DFT results

Within HSE06+D3, a 2D slab of ordered Sn0.5Ge0.5SSe (Cm) (2 layers thick) (remark: doubtful) is found to have an effective mass of electrons of 0.35 m₀.
The As(Sn) defect in La5Sn2O12 (C2/m) (1 in every 4 substituted) was studied in DFT-HSE06, where its electronic density of states near the Fermi level (within about 0.4 eV) equals 0.627 states/eV per atom.
The Co(Nb) defect in Cr3Si-type Nb3Si (1 in every 24 substituted) was studied in DFT-HSE06, where its electronic density of states near the Fermi level (within about 0.4 eV) equals 0.724 states/eV per atom.
Within LDA+SOC, the (110) surface of NpSe (Fm-3m) (10.1 Å film) (remark: doubtful: it includes the strain energy of another functional's geometry) is found to have a surface energy γ of 1.49 J/m².